First-principles data

Compound & System & Theory & Remark & Co-O distance at the transition state (a bond that the reaction forms) [Å] & Co-C distance at the transition state (a bond that the reaction breaks) [Å] & Lower bound on the transition state's imaginary frequency [cm-1] \\
\hline
a-Al₂O₃ with a surface OH coverage of 7.2 per nm² & reaction CoCp(CO)2 → Co(C5H5)(CO)* + CO (CoCp(CO)2 = dicarbonyl(cyclopentadienyl)cobalt), 1.11 nm² cell & r²SCAN+rVV10 & one patch of a glass that a learned potential made; the slab has a lower form & 2.06 & 2.22 & 149 \\